Simulation summary

Rh(211) with adsorbed CCHCO; rev-vdW-DF2 (remark: this method missed its lab check); formation energy relative to CH$_4$(g), H$_2$O(g) and H$_2$(g): 3.14 eV
one added water molecule (whole or as two hydroxyls) in amorphous In-Ga-Zn oxide (In:Ga:Zn = 1:1:4), at a site beside a void where it rests at charge 0 as two hydroxyls, with O bonded to In at 2.12 Å, In at 2.23 Å, and O bonded to Zn at 1.97 Å, In at 2.20 Å, Zn at 2.43 Å, Fermi level at the conduction band minimum, against water vapour; HSE06 (relaxed in HSE06) (remark: a learned potential made the glass; not checked against measurements, and a related check on crystals missed; without dispersion; one site in one model; includes a lasting rearrangement of the glass); charged-state formation energy (q = 0): -1.20 eV
Cl at an interstitial site in amorphous In-Ga oxide (In:Ga = 1:2 at. ratio), where at net charge -1 it sits as a chloride ion forming a 2.45 Å Cl–Ga bond plus 2.50 Å and 2.67 Å Cl–In bonds, electron chemical potential at the CBM, referred to (1/2)Cl$_2$; HSE06 (remark: a learned potential made the glass; not checked against measurements; one site in one model; includes a lasting rearrangement of the glass); charged-state formation energy (q = -1): -0.35 eV
cyclic adsorbate cyclo[C(C)CHCHCHCHCH] on a Mo(110) slab; r2SCAN+rVV10//rev-vdW-DF2 (remark: the same calculation in rev-vdW-DF2 missed its lab check); reaction energy of formation from gaseous CH$_4$ and gaseous H$_2$: 6.05 eV
ZrI2 adsorbed on Si-terminated ZrSi2(021) (axes c < a < b); optB88-vdW//rev-vdW-DF2 (remark: the same calculation in rev-vdW-DF2 missed its lab check); formation energy relative to Zr(s), HI(g) and H$_2$(g): -4.74 eV
CH$_3$CH adsorbed on Si-terminated t-WSi$_2$(112); RPBE//rev-vdW-DF2 (remark: the same calculation in rev-vdW-DF2 missed its lab check; the surface itself rearranges); reaction energy of formation from gaseous CH$_4$ and gaseous H$_2$: 1.80 eV
CH$_3$C(C)C(CH$_2$)CH$_3$ adsorbed on Ru/Si-terminated CsCl-type RuSi(110); rev-vdW-DF2 (remark: this method missed its lab check); reaction energy of formation from gaseous CH$_4$ and gaseous H$_2$: 5.39 eV
F_O defect in a-In-Ga-Zn-O with a cation ratio of In:Ga:Zn = 2:3:1, on a fourfold O site with Ga (1.94, 2.06 Å) and In (2.23, 2.37 Å) neighbors in the pristine host, Fermi energy at the conduction band edge, with respect to ½F$_2$ and ½O$_2$; HSE06 (relaxed in HSE06) (remark: a learned potential made the glass; not checked against measurements; one site in one model); charged-state formation energy (q = +1): -0.77 eV; charged-state formation energy (q = -1): 0.76 eV
NH2NH adsorbed on Ru(0001) precovered with 1.9 chd per nm², 1.59 nm² cell, chd: 1,3-cyclohexadiene; optB88-vdW//rev-vdW-DF2 (remark: the same calculation in rev-vdW-DF2 missed its lab check on clean surfaces); reaction energy of formation from gaseous NH$_3$ and gaseous H$_2$: 0.40 eV
interstitial H in the near-interface region of the Al$_2$O$_3$/GaN(0001) system, 5.1 Å into the GaN from interface 2, the N face, (000-1), of GaN against Al2O3, bonded to 1 N at charge +1, bonded to 3 Ga at charge -1, Fermi level at the VBM of GaN, against H2 molecules; HISS (remark: one site in one model; not checked against measurements); ΔH$_f$ (q = +1): -1.18 eV; ΔH$_f$ (q = 0): 3.13 eV; ΔH$_f$ (q = -1): 5.46 eV
Cl at an interstitial site in amorphous Ga-Zn oxide (Ga:Zn = 1:2 at. ratio), form at this site for q = -1: chloride ion, bonds: Cl–Ga 2.44 Å and Cl–Zn 2.77 Å, E$_C$ − E$_F$ = 0 eV, reference: ½Cl$_2$; r2SCAN (remark: a learned potential made the glass; not checked against measurements; one site in one model); charged-state formation energy (q = -1): -1.44 eV
N_O defect in a-In-Ga-Zn-O with a cation ratio of In:Ga:Zn = 1:4:1, O position with first-shell Ga at 1.85, 1.91, 2.01 Å in the undefected host, E$_F$ at the CB minimum, (1/2)N$_2$ and (1/2)O$_2$ as energy references; HISS (remark: a learned potential made the glass; not checked against measurements, and a related check on crystals missed; one site in one model); charged-state formation energy (q = +1): 5.14 eV; charged-state formation energy (q = -1): 3.24 eV
(N$_2$)_i in amorphous In–Ga–Zn–O (In:Ga:Zn = 2:1:3), at a site beside a void where it rests at charge 0 as an N2 molecule, with N bonded to Zn at 2.48 Å, and N bonded to Zn at 2.41 Å, Fermi level at the conduction band minimum, against N2 gas; HSE06 (relaxed in HSE06) (remark: a learned potential made the glass; not checked against measurements; without dispersion; one site in one model); charged-state formation energy (q = 0): 1.46 eV
SiI$_3$ adsorbate on NiSi$_2$(111), Si-terminated; RPBE//rev-vdW-DF2 (remark: the same calculation in rev-vdW-DF2 missed its lab check; some starts fell apart, so it may be short-lived); formation energy relative to HI(g), SiH$_4$(g) and H$_2$(g): -2.12 eV
nitrogen substituting for oxygen in amorphous InGaZnO$_4$ generated with a cooling rate of 3 K/ps, mean over 5 sites with 2 In + 1 Ga + 1 Zn around the defect's anion, Fermi level at the conduction band minimum, against ½N2 and ½O2; HSE06 (remark: a learned potential made the glass; not checked against measurements, and a related check on crystals missed); charged-state formation energy (q = -1): 3.66 eV
SiI$_2$CH$_2$CHCH$_2$ adsorbed on the NiSi (010) facet terminated by nickel and silicon (b axis shortest, c axis longest); r2SCAN+rVV10//rev-vdW-DF2 (remark: the same calculation in rev-vdW-DF2 missed its lab check); formation energy referenced to gas-phase CH$_4$, SiH$_4$, HI and H$_2$: -1.80 eV